DFT results

crystal, space group, case, theory, remark, formation energy [eV/atom]
Ti2Pt3Se10, "C2/m, No. 12", "atomically thin sheet, 1L", SevenNet-l3i5 (machine-learned potential), doubtful: it includes the strain energy of another functional's geometry, -0.67
Ca2AlGeP, "P2_1/m, No. 11", -, HSE, -, -0.83